the reaction Pt(CH3)3(Cp)* → Pt(CH3)2(Cp)* + CH3* on Pt(111) was studied in harmonic transition-state theory on rev-vdW-DF2 (remark: this method missed its lab check on barriers; an adsorbate's ring lies on the surface, and has nearly left its metal), where its log10(k<sub>rev</sub>/s⁻¹) at 300 °C, per site at unit coverages equals -16.5. SiH<sub>3</sub>CH<sub>3</sub>* → SiH<sub>2</sub>CH<sub>3</sub>* + H*, Ni/Si-terminated NiSi(111), 0.6 iPr-dad nm⁻² precoverage (1.54 nm² cell, iPr-dad: 1,4-diisopropyl-1,4-diazabutadiene) was studied in harmonic transition-state theory on RPBE//rev-vdW-DF2 (remark: the saddle is mainly another motion than the bond's breaking), where its log10(k<sub>rev</sub>/s⁻¹) at 300 °C, per site at unit coverages equals 0.2 and its log10 of the reactive sticking probability at 300 °C, assuming no blocking by the layer equals -8.1. Within harmonic transition-state theory on RPBE//rev-vdW-DF2, the reaction Rh(CH2CHCHCH2)(Cp)* → Rh(cyclo[CCHCHCHCH])(CH2CHCHCH2)* + H* on Rh(211) (remark: an adsorbate's ring lies on the surface, and has nearly left its metal) is found to have a log10(k<sub>rev</sub>/s⁻¹) at 300 °C, per site at unit coverages of -1.1. Within harmonic transition-state theory on rev-vdW-DF2, the reaction Ir(CH2CHCHCH2)(Cp)* → Ir(cyclo[CCHCHCHCH])(CH2CHCHCH2)* + H* on Ir(211) (remark: this method missed its lab check on barriers; an adsorbate's ring lies on the surface, and has nearly left its metal) is found to have a log10(k<sub>rev</sub>/s⁻¹) at 300 °C, per site at unit coverages of -6.0.